Calculated properties

* Au5Cu3 (P4/mmm), (110) surface, 8.0 Å film: HSE06 WF 4.79 eV
* cubic PtCuAl (F-43m), (110) slab, 8.2 Å thick layer: r2SCAN+SOC WF 4.58 eV
* TaW2Mo2 (R-3m), (0001) surface, 13.7 Å film: r2SCAN WF 4.04 eV
* monoclinic Ca2AlF8 (C2/m), (100) slab, 13.1 Å thick layer: WC WF 7.42 eV
* Ga2TeS, Si substituting for Ga (next to 1 Ga, 1 S and 2 Te) in a sheet, 1 in 16: WC (remark: doubtful) WF 3.76 eV
* orthorhombic La2AlSi (Amm2), (010) slab, 9.0 Å thick layer: HISS+SOC WF 3.10 eV
* tetragonal Mg3AuZn2 (P4/mmm), (110) slab, 4.7 Å thick layer: WC (remark: doubtful: the cells may differ in a second way, such as a distortion that only some of them made, so their differences needn't come from the stated change) WF 3.91 eV
* orthorhombic LaZn2GaGe (Imm2), (010) slab, 8.6 Å thick layer: r2SCAN+SOC WF 3.94 eV
* PbFCl-type CeOCl (P4/nmm), (100) slab, 4.0 Å thick layer: PBEsol+SOC WF 3.23 eV
* YSc2Al6 (P6/mmm), (10-10) surface, 13.4 Å film: SG4 WF 4.35 eV
* H2CoO2 (P-3m1), sheet, 1 layer: r2SCAN WF 1.79 eV
* AgInTiS3, (010) film, about 8 Å thick (on the ordered crystal's own axes): r2SCAN (remark: doubtful) WF 4.42 eV